Simulation summary

At the r2SCAN meta-GGA level, Ni2VS4 (Imma, #74) (remark: doubtful) shows an electronic density of states near the Fermi level (within about 0.4 eV) of 0.412 states/eV per atom, an electron spin polarization in an energy window around EF of 45.07 % and a largest atomic spin magnetic moment of 1.386 μB.

At the PET-MAD-S 1.6 (machine-learned potential) level, Li3WO3F3 (R3) shows a mean atomic volume of 10.2 Å³/atom.

According to r2SCAN meta-GGA, a neutral Ga interstitial in In6GaSb7 (P1) (28-atom cell) has a displacement d_max of the most displaced host atom of 2.579 angstrom.

At the MACE-MPA-0 (machine-learned potential) level, Ba3Au4Cu2 (C2/m, #12) shows a lowest q = 0 optical phonon frequency ν_opt (minus sign if imaginary) of 39.21 cm^-1.